DFT results

ordered GeSe0.5Te0.5 (space group Cm) | HSE06@PBE | theoretical VBM–CBM gap 0.78 eV
ordered Si1.5Ge1.5N4 (space group R-3m) | HSE06@PBE | theoretical VBM–CBM gap 3.92 eV